Calculated properties

| Crystal | Space group | System | Theory | Remark | Result |
|---|---|---|---|---|---|
| intermetallic V2Fe | No. 70 | - | DFT (PBEsol) | - | Debye temperature (elastic) 453.8 K |
| TiNb2C2 | Immm | - | MACE-MPA-0 (machine-learned potential) | - | K0 191 GPa |
| Hf3PtS3Se5 | No. 156 | - | r2SCAN+rVV10 | without LO-TO splitting | top zone-centre optical mode 320 cm-1 |
| PtTe2 | P-3m1 | +0.5% uniaxial strain along [11-20] | PET-OMat-S (machine-learned potential) | - | minimum optical phonon frequency ω_min at the Γ point (imaginary modes negative) 108.0 cm-1 |
| MgCu2Ga2S5 (magnesium copper gallium sulfide) | No. 8 | - | DFT (PBEsol) | - | K0 79 GPa |
| CNNb2Ta2 | No. 6 | - | r2SCAN meta-GGA | - | avg. NN distance at the Nb site (3 neighbors) 2.193 angstrom |
| NbCuNi6 | Cmmm | - | PET-OMat-S (machine-learned potential) | - | mean atomic volume 12 Å3/atom |
| CdO6SiY2 | No. 148 | - | HSE06 hybrid DFT | without LO-TO splitting | top zone-centre optical mode 743 cm-1 |
| As2La3Se | No. 71 | - | DFT (PBEsol) | - | minimum optical phonon frequency ω_min at the Γ point (imaginary modes negative) 85.35 cm-1 |
| Ge2InSbSe5 | No. 156 | - | optPBE-vdW | - | ΔHf -0.3 eV/atom |
| Cu2MgSiS4 | I-42m | - | DFT-LDA | - | ΔHf -0.8 eV/atom |
| CuInAl3GaO8 | R3m | -1% biaxial strain in the (0001) plane | PET-MAD-S 1.6 (machine-learned potential) | - | minimum optical phonon frequency ω_min at the Γ point (imaginary modes negative) 71.54 cm-1 |